Simulation summary

When orthorhombic La4Y26HgN30 in Pmmm is calculated with r2SCAN meta-GGA, the heat of formation is -1.84 eV/atom. When Sr6PbGeO2 in R32 is calculated with r2SCAN meta-GGA, the cell volume per atom is 26.7 Å³/atom. When orthorhombic Zr4Si5Se in Cmcm is calculated with r2SCAN meta-GGA, the elongation of the Wulff polyhedron is 1.16, the ECS flatness is 4.88, the fractional area of the dominant set of symmetry-equivalent faces on the Wulff polyhedron is 72 %, the weighted surface energy of the Wulff shape is 0.64 J/m^2, the formation energy at a particle size of 5 nm is -0.803 eV/atom and the sphericity (Wulff construction) is 0.61. When tetragonal LiCa7Te8F48 in I4mm is calculated with r2SCAN0 (remark: the magnetic order is undecided), the maximum atomic magnetic moment μ_max is 0.19 μB and the μ0M is 0.01 T. When triclinic K15Ga7Al8O28(NH2)F3 in P1 is calculated with HSE06 hybrid DFT, the calculated minimum direct band gap is 4.96 eV, the calculated band gap including spin-orbit coupling is 4.96 eV, the mass density is 3.14 g/cm^3 and the decomposition energy (negative if stable) is 24 meV per atom. We ran DFT (PBEsol) on triclinic Nb4WO13 in P1 (compare: mixture) and found that its GGA-PBEsol atomic volume is 11.97 Å³/atom and its E_form at the PBEsol level is -2.571 eV/atom. We ran r2SCAN meta-GGA on ThMn12-type YFe12 in I4/mmm and found that its bulk modulus is 140 GPa. When orthorhombic PrNiGa in Pnma is calculated with r2SCAN meta-GGA, the cell volume per atom is 19.2 Å³/atom. When TiNbN2 in P63/mmc is calculated with r2SCAN meta-GGA (remark: the magnetic order is undecided), the magnetic moment is 0.04 Bohr magnetons per atom. We ran r2SCAN meta-GGA on trigonal Zr30In5Bi18O in P-31m and found that its magnetic moment is 0.00 Bohr magnetons per atom. When tetragonal Pt3Ge in I4/mcm is calculated with r2SCAN meta-GGA, the heat of formation is -0.31 eV/atom. We ran HSE06 hybrid DFT on orthorhombic NaMnAlO4 in Pmmn and found that its calculated band gap Eg is 4.35 eV. When monoclinic Cs6Ag3Ta2SbTe12 in C2/c is calculated with r2SCAN+rVV10, the bulk modulus is 15 GPa. When monoclinic LiMg2Zn3Be3ScSe10 in Pm is calculated with HSE06 hybrid DFT, the calculated band gap Eg is 2.54 eV. We ran r2SCAN meta-GGA on monoclinic TiSi6(BH4)4F24 in C2 and found that its magnetic moment is 0.00 Bohr magnetons per atom. When the (0 0 1) face of orthorhombic AgNb3Se6 in Cmc21 is calculated with r2SCAN meta-GGA, the E_surf is 0.30 J/m^2.